## cubic NbNi$_{4}$Al intermetallic (space group F$\bar{4}$3m, no. 216)
PBEsol results
min. optical phonon freq. at Γ (imag. as negative): -79.61 cm⁻¹